Simulation summary

r2SCAN+rVV10 gives Ta2SrCl12 (I-42d) a calculated band gap volume deformation potential of 0.66 eV, a pressure coefficient of the energy gap (dE_g/dp) of -50.9 meV per GPa and a calculated direct-gap volume deformation potential a_V of 0.35 eV.